Crystal; System; Functional; Remark; QTAIM charge of the reacting Rh atom at the transition state [e]; QTAIM charge of the reacting C atom at the transition state [e]; QTAIM charge of the reacting H atom at the transition state [e]
Rh(111) (clean surface); "reaction Ru(EtCp)2 → C14H17Ru* + H* (by C-H scission; Ru(EtCp)2 = bis(ethylcyclopentadienyl)ruthenium) at a full inhibitor layer of butanethiol (bound by BuSH → C4H9S* + ½ H2; 7.0 per nm²), less one molecule per cell,, A = 0.99 nm² per cell"; r²SCAN+rVV10; "r2SCAN+rVV10's magnetism here may be an artefact; the reference layer relaxed to a lower form"; 0.09; -0.13; 0.01